* Pd<sub>3</sub>HgO<sub>6</sub> (#65): PET-OMat-S (machine-learned potential) shear modulus (VRH average) 58.09 GPa, polycrystalline Young's modulus (Hill) 156.0 GPa, ν (Hill average) 0.342, speed of sound (longitudinal, polycrystalline) 5.356 km/s, isotropic aggregate V<sub>S</sub> 2.622 km/s, elastic Debye temperature θ<sub>D</sub> 381.9 K
* Fr<sub>5</sub>CuO<sub>2</sub>Te (#123), ε<sub>biax</sub> = -1% in the (110) plane: PBEsol strain energy 0.795 meV atom⁻¹, half-trace of the in-plane stress tensor (compression negative) -0.334 GPa